Calculated properties

[r²SCAN+D4] wurtzite CdS (P63mc): bulk elastic modulus = 62 GPa [expt.: bulk modulus = 62.6 GPa (wurtzite)]
[r²SCAN+D4] gaspéite (NiCO3): a = 4.584 Å, length of lattice vector c = 14.565 Å [expt.: a = 4.598, c = 14.723 Å (calcite type, 299 K, X-ray diffraction)]